First-principles data

| crystal | symmetry | case | theory | remark | result |
|---|---|---|---|---|---|
| K4MnCl6 (potassium hexachloromanganate(II)) | Im-3m, #229 | point defect Br_Cl, 1 of 18 replaced | DFT (PBEsol) | - | net spin moment of the cell 15 μB; largest spin moment on one atom 4.443 μB |
| alpha-beryllia | - | point defect Si_O, 1 of 24 replaced | PBEsol+D3(BJ) | - | net spin moment of the cell 2 μB; largest spin moment on one atom 0.324 μB |
| WMn2Si | P4/mmm | neutral Mn-on-Si antisite, 32-atom cell | OFR2 | doubtful: the moment doesn't fit the electron count, so bands are partly filled on this k-mesh | net spin moment of the cell 1.819 μB; largest spin moment on one atom 2.235 μB |
| anhydrous phase B-type Mg14Ge5O24 | - | neutral point defect V_Mg (site 6 of 6), 86-atom host supercell | DFT (PBEsol) | - | net spin moment of the cell 2 μB; largest spin moment on one atom 0.344 μB |
| HfO2 | P42/nmc | V substituting for Hf, 25% V | PBEsol+U | - | net spin moment of the cell 1 μB; largest spin moment on one atom 0.777 μB |
| wurtzite cadmium selenide | P63mc, #186 | point defect Sn_Se, 1 of 18 replaced | r2SCAN+D3(BJ) | - | net spin moment of the cell 2 μB; largest spin moment on one atom 0.487 μB |
| Mg3Ga2Si3N8 | P-4, #81 | neutral point defect Mg_Ga (site 2 of 2), 32-atom host supercell | DFT (PBEsol) | - | net spin moment of the cell 0.965 μB; largest spin moment on one atom 0.091 μB |
| Al7P4As3 | Cm, #8 | neutral point defect V_Al (site 4 of 7), 42-atom host supercell | optB86b-vdW | doubtful: the moment doesn't fit the electron count, so bands are partly filled on this k-mesh | net spin moment of the cell 2.708 μB; largest spin moment on one atom 0.250 μB |
| SiO2 (silicon dioxide) | C2, #5 | vanadium-on-Si substitution (site 4 of 4), V doping level: 25% | PBEsol+SOC | - | net spin moment of the cell 1 μB; largest spin moment on one atom 0.914 μB; largest orbital moment on one atom, in size 0.036 μB |
| Rb2MnI6 | Fm-3m, #225 | neutral point defect Rb_i, 36-atom host supercell | DFT (r2SCAN) | - | net spin moment of the cell 13 μB; largest spin moment on one atom 3.850 μB |
| chalcopyrite AGSe | - | point defect Co_Ag, 1 of 8 replaced | MS1 | - | net spin moment of the cell 2.074 μB; largest spin moment on one atom 2.113 μB |
| Cd3B2O6 | P-1 | neutral Cd vacancy (site 3 of 3), 44-atom cell | AM05 | - | net spin moment of the cell 1.994 μB; largest spin moment on one atom 0.403 μB |
| BaNb2O6 | Pbam | Pb substituting for Nb, 25% Pb | DFT (PBEsol) | doubtful: the moment doesn't fit the electron count, so bands are partly filled on this k-mesh | net spin moment of the cell 0.591 μB; largest spin moment on one atom 0.153 μB |
| MgVO3 | Cmcm | As substituting for O (4-fold site), 1 in 18 | DFT (PBEsol) | - | net spin moment of the cell 5 μB; largest spin moment on one atom 0.746 μB |
| GaAl2As2Sb | P1 | neutral Ga-on-As antisite (site 2 of 4), 48-atom cell | DFT (LDA) | doubtful | net spin moment of the cell 0.498 μB; largest spin moment on one atom 0.142 μB |
| GaAlBN3 | Cc | neutral B vacancy, 36-atom cell | DFT (LDA) | doubtful: the cell, or its vacuum, may be too small for this result | net spin moment of the cell 1 μB; largest spin moment on one atom 0.518 μB |
| Ca2Fe2Ge2N | C2/m, #12 | point defect O_N, 1 of 4 replaced | hybrid DFT (HSE06) | - | net spin moment of the cell 26.43 μB; largest spin moment on one atom 3.180 μB |
| Ga4As3Sb | P1, #1 | point defect Fe_Ga (site 8 of 8), 1 of 16 replaced | r2SCAN+rVV10 | doubtful: the moment doesn't fit the electron count, so bands are partly filled on this k-mesh | net spin moment of the cell 3.843 μB; largest spin moment on one atom 3.376 μB |
| HfGeO4 (hafnium germanate) | I41/a, #88 | point defect Sr_Hf, 1 of 4 replaced | DFT (PBEsol) | - | net spin moment of the cell 2 μB; largest spin moment on one atom 0.217 μB |
| Cs2LiMnH6 | P-3, #147 | neutral point defect H_i, 30-atom host supercell | DFT (PBEsol) | - | net spin moment of the cell 4.999 μB; largest spin moment on one atom 2.047 μB |
| AgHg2I5 | P1, #1 | neutral point defect I_i, 32-atom host supercell | MS0 | - | net spin moment of the cell 1 μB; largest spin moment on one atom 0.195 μB |
| SrWO4 | C2/c | Ni substituting for W, 1 in 4 | r2SCAN+rVV10 | - | net spin moment of the cell 4 μB; largest spin moment on one atom 1.519 μB |
| ThIn2PbTe4 | P2/m, #10 | point defect Br_Te (next to 3 In, 2 Pb and 1 Th), 1 of 16 replaced | DFT (PBEsol) | doubtful | net spin moment of the cell 0.164 μB; largest spin moment on one atom 0.018 μB |
| chalcopyrite zinc germanium arsenide | - | point defect Mn_Ge, 1 of 8 replaced | MVS | - | net spin moment of the cell 3.013 μB; largest spin moment on one atom 3.878 μB |
| In3Ga2Al3As8 | P222, #16 | neutral point defect V_As (next to 2 Al, 1 Ga and 1 In), 32-atom host supercell | r2SCAN+D3(BJ)-ATM | doubtful | net spin moment of the cell 0.333 μB; largest spin moment on one atom 0.049 μB |
| L12 FePd3 | Pm-3m, #221 | point defect Bi_Pd, 1 of 24 replaced | DFT (r2SCAN) | doubtful | net spin moment of the cell 34.9 μB |
| MgCd2HgS4 | I-42m, #121 | point defect Ag_Mg, 1 of 4 replaced | r2SCAN+D3(BJ)-ATM | doubtful | net spin moment of the cell 0.333 μB; largest spin moment on one atom 0.065 μB |
| NiV2O6 | C2/c | neutral O interstitial, 36-atom cell | r2SCAN+rVV10 | - | net spin moment of the cell 8 μB; largest spin moment on one atom 1.686 μB |
| KOsOCl4 | - | point defect Cs_K in a sheet, 1 of 4 replaced | DFT (r2SCAN) | doubtful | net spin moment of the cell 2.673 μB |
| La2TeH4 | R-3m, #166 | point defect P_Te, P doping level: 14.3% | hybrid DFT (HSE06) | - | net spin moment of the cell 1 μB; largest spin moment on one atom 0.298 μB |
| BaZrO3 (BZO) | I4/mcm, #140 | point defect Au_Zr, 1 of 8 replaced | mBEEF | doubtful | net spin moment of the cell 0.112 μB; largest spin moment on one atom 0.049 μB |
| B1 table salt | - | neutral point defect V_Cl, 32-atom host supercell | DFT (LDA) | - | net spin moment of the cell 0.996 μB; largest spin moment on one atom 0.167 μB |